{"compound": "F-terminated monoclinic HfO2(001) (7.6 bridging F/nm²)", "system": "F atom (bonded to Cl; F-Cl 1.66 Å) of intact adsorbed ClF3, at a coverage of 0.95/nm²", "method": "r²SCAN on r²SCAN+rVV10 geometries", "remark": "one of several forms of this termination; the surface is metastable, as it has a lower form; at best metastable, as a reacted form is lower; less sure, as electrons probably drifted into a level that the hole pulls down", "Bader charge of F (with the core hole, counting its charge) [e]": 0.12, "adsorbate's gain of Bader electrons with the core hole (which overstates the charge transfer)": 0.29}